compound & space group & theory & remark & κ$_{ph}$ ∥ c at 300 K [W/mK] \\
\hline
Mg$_{2}$CdO$_{3}$ & P-3m1 & PBEsol & doubtful & 7.253 \\